We ran DD-PBE0 on HSE06 geometries on a C dopant on an O site next to a S dopant on an O site in monoclinic HfO2 (charge -1, spin 1/2, on the O site with 4 Hf at a mean 2.20 Å and the O site with 3 Hf at a mean 2.08 Å, about C1 symmetry, nucleus: O with 4 Hf at 2.12 to 2.31 Å, 2.76 Å from the atom with the most spin) (remark: this charge is never the stable one) and found that its ¹⁷O hyperfine coupling (Axx + Ayy + Azz)/3 is -4.87 MHz, its anisotropic part b of the ¹⁷O hyperfine interaction (A∥ = a_iso + 2b) is -1.96 MHz, its quadrupolar coupling constant χ of oxygen-17 is -0.87 MHz and its Voronoi spin population of the atom is 0.011 electrons.
When C on O's site next to Mg on Al's site in α-Al2O3 (R-3c) (charge -1, spin 1, about C1 symmetry, nucleus: O with 4 Al at 1.85 to 1.97 Å, 2.69 Å from the atom with the most spin) is calculated with HSE06, the ¹⁷O hyperfine coupling (Axx + Ayy + Azz)/3 is -14.7 MHz, the anisotropic part b of the ¹⁷O hyperfine interaction (A∥ = a_iso + 2b) is -3.37 MHz, the quadrupolar coupling constant χ of oxygen-17 is 2.20 MHz, the quadrupole asymmetry parameter is 0.40, the Voronoi spin population of the atom is 0.043 electrons and the s contribution to the site's PAW-sphere spin magnetisation is 0.003 electrons.
When a Ga dopant on a Zr site next to a Ta dopant on a Zr site in monoclinic ZrO2 (charge -1, spin 1/2, about C1 symmetry, nucleus: O with 1 Ta at 2.03 Å and 2 Zr at 2.09 to 2.12 Å, 2.03 Å from the atom with the most spin) is calculated with PBEsol on HSE06 geometries, the ¹⁷O hyperfine coupling (Axx + Ayy + Azz)/3 is 3.66 MHz, the anisotropic part b of the ¹⁷O hyperfine interaction (A∥ = a_iso + 2b) is -3.27 MHz, the quadrupolar coupling constant χ of oxygen-17 is 2.17 MHz and the Voronoi spin population of the atom is 0.043 electrons.
When a La dopant on a Zr site next to a Si dopant on a Hf site in HfZrO4 (Pc) (polar orthorhombic phase, Hf and Zr in alternate (001) planes, charge 0, spin 1/2, about C1 symmetry, nucleus: O with 1 Si at 1.70 Å, 2 Zr at 2.27 to 2.41 Å and 1 Hf at 2.71 Å, 2.59 Å from the atom with the most spin) is calculated with PBEsol on HSE06 geometries (remark: a lower, rearranged state exists), the ¹⁷O hyperfine coupling (Axx + Ayy + Azz)/3 is -3.23 MHz, the anisotropic part b of the ¹⁷O hyperfine interaction (A∥ = a_iso + 2b) is -4.72 MHz, the quadrupolar coupling constant χ of oxygen-17 is -3.67 MHz and the Voronoi spin population of the atom is 0.027 electrons.